We ran r2SCAN+D3(BJ) on Hf3TaS6Te2 (No. 12) and found that its density of states within about 0.4 eV of the Fermi level is 0.349 states/eV per atom and its highest zone-centre vibration of the computed cell is 325.4 cm⁻¹. We ran DFT (PBEsol) on Re2S2TeSe (No. 44) and found that its density of states within about 0.4 eV of the Fermi level is 0.199 states/eV per atom, its shear modulus (Hill average) is 48.91 GPa, its Young's modulus (Hill average) is 123.8 GPa, its highest zone-centre vibration of the computed cell is 457.5 cm⁻¹, its energy of mixing from ReSTe and ReSSe in the F-43m structure is 11.68 meV/atom and its Poisson's ratio (Hill average) is 0.265. We ran r2SCAN meta-GGA on IrO3 (R-3c) and found that its density of states within about 0.4 eV of the Fermi level is 0.531 states/eV per atom. When Y4Zr4PbSb3 (I4mm) is calculated with DFT (PBEsol), the density of states within about 0.4 eV of the Fermi level is 0.840 states/eV per atom, the highest zone-centre vibration of the computed cell is 231.5 cm⁻¹ and the energy of mixing from YZrPb and YZrSb in the P4/nmm structure is 1.348 meV/atom. When TaNbMo10 (C2/m) is calculated with r2SCAN meta-GGA, the density of states within about 0.4 eV of the Fermi level is 0.504 states/eV per atom, the highest zone-centre vibration of the computed cell is 272.6 cm⁻¹ and the energy of mixing from NbMo5 and TaMo5 in the Cmmm structure is 0.069 meV/atom. When NbVW (No. 164) is calculated with AM05, the density of states within about 0.4 eV of the Fermi level is 1.102 states/eV per atom. We ran HISS on LaY3Fe4C4 (No. 107) and found that its density of states within about 0.4 eV of the Fermi level is 0.412 states/eV per atom. We ran vdW-DF3-opt1 on MgY2Ni (No. 65) and found that its density of states within about 0.4 eV of the Fermi level is 0.793 states/eV per atom.